Simulation summary

## wolframite-type MgWO4 (P2/c)
GGA-PBEsol results
shortest bond length from W to its first coordination sphere: 1.804 angstrom
first-shell W bond distance (max.): 2.122 angstrom